Calculated properties

With rev-vdW-DF2//r²SCAN+rVV10, we obtain for the reaction OctSH → C8H17S* + H* (by S-H scission, opening one of the surface's Si-O bonds; OctSH = 1-octanethiol) on methylated amorphous SiO2 (a model of SiOCH), with 2.8 Si-CH3 and 1.4 OH per nm² (2.90 nm² cell) (remark: not checked against measurements; one patch of a glass that a learned potential made; the slab may have a lower form) a reaction energy (from the separated reactants to the adsorbed products) of -0.38 eV. Calculations on the reaction Rh(cod)* + O* → Rh(cyclo[CH2CH2CHCHCH2CHCHCH])* + OH* on Rh(111) (cod: 1,5-cyclooctadiene) with RPBE//rev-vdW-DF2 (remark: this method puts whole depositions too far uphill) yield a reaction energy (each species adsorbed separately) of 0.49 eV. Calculations on *Si2H6 + *Br → *SiH3SiH2 + *HBr on Mo(111) with r²SCAN+rVV10//rev-vdW-DF2 (remark: not checked against measurements) yield a reaction energy (each species adsorbed separately) of 1.00 eV. With rev-vdW-DF2, we obtain for the reaction NH2* + O* → NH* + OH* on Al/Co-terminated CoAl(110) (remark: not checked against measurements) a reaction energy (each species adsorbed separately) of 0.02 eV. Calculations on the reaction Ti(N(CH3)2)Cl* → TiCl* + N(CH3)2* on Al-terminated γ-TiAl(110) with rev-vdW-DF2 (remark: this method puts whole depositions too far uphill) yield a reaction energy (each species adsorbed separately) of 0.67 eV. Calculations on the reaction PhPO3H2 → C6H6O3P* + H* (by O-H scission, with the H going to the surface's N; PhPO3H2 = phenylphosphonic acid) on bare TiN(100) slab (A = 1.16 nm² per cell) with optB88-vdW//r²SCAN+rVV10 (remark: not checked against measurements) yield a reaction energy (from the separated reactants to the adsorbed products) of -2.84 eV. With r²SCAN+rVV10, we obtain for the reaction Ta(NtBu)(NMe2)3 → Ta(NMe2)3* + NtBu* (Ta(NtBu)(NMe2)3 = (tert-butylimido)tris(dimethylamido)tantalum) on bare W(110) (1.13 nm² cell) (remark: not checked against measurements) a reaction energy (from the separated reactants to the adsorbed products, with the surface annealed) of -5.51 eV. With optB88-vdW//r²SCAN+rVV10, we obtain for the reaction MoO2Cl2 → MoOCl2* + O* at a full inhibitor layer of butanethiol (bound by BuSH → C4H9S* + ½ H2; 5.7 per nm²) on bare Ru(0001) (1.57 nm² cell) (remark: not checked against measurements; the inhibitors move aside, over an unknown barrier) a reaction energy (from the separated reactants to the adsorbed products) of -0.64 eV.